ferroelectric orthorhombic hafnia, Ti-vacancy pair (Ti_Hf–V_O), charge +1, spin 1/2, on the O site with 4 Hf at a mean 2.18 Å, about C1 symmetry, nucleus: O with 2 Hf at 2.03 to 2.09 Å and 1 Ti at 2.04 Å, 2.04 Å from the atom with the most spin by r2SCAN on HSE06 geometries (remark: the electron may be partly the host's own; in a test radical the isotropic part was over 25% off the all-electron value) => isotropic ¹⁷O hyperfine coupling a -0.38 MHz, axial ¹⁷O hyperfine coupling b (A∥ = a + 2b) -2.19 MHz